Simulation summary

Ge3N4 (germanium nitride) [P31c], (0001)-plane biaxial strain: +2%, cell clamped out of plane | LDA (remark: doubtful) | hole effective mass (harmonic mean over directions) 1.362 m_e
MgCdSSe [R3m] | GGA-PBEsol | hole effective mass (harmonic mean over directions) 0.394 m_e